Within HSE, Ca vacancy in Ca3BN3 (P4/mmm) (site 2h at 0.5 0.5 0.28) is found to have a charge-state transition level (0/-) referenced to the VBM of 0.05 eV, a charge-state transition level (0/-) under the CBM of 1.28 eV, a charge-state transition level (-/2-) referenced to the VBM of 0.20 eV and a charge-state transition level (-/2-) under the CBM of 1.13 eV. ordered In₀.₁₂₅Ga₀.₈₇₅Sb (1 0 0) (F4̄3m) (outermost layer half a plane of Ga, subsurface 4 Sb, from the bulk band edges) was studied in HSE, where its E_vac − E_VBM equals 4.56 eV. Within r²SCAN+rVV10, the (1 0 0) face of cesium tetrachloroplatinate(II) (P4/mmm) (outermost layer half a plane of Cs, subsurface 2 Cl) is found to have a Cs surface-atom displacement along the outward normal, referenced to the slab center of -0.34 angstrom. The (221) surface of Zn5Al3 (Cmmm) (ending in Zn5Al3 over Zn5Al3) was studied in r²SCAN, where its half the trace of the surface stress tensor (tensile positive) equals 2.4 N/m.